First-principles data

1. AgFe2Cl6 (No. 5): r2SCAN+U+rVV10 ΔEf -0.94 eV per atom
2. Ge5As2Te8 (P-3m1): r2SCAN+rVV10 ΔEf -0.01 eV per atom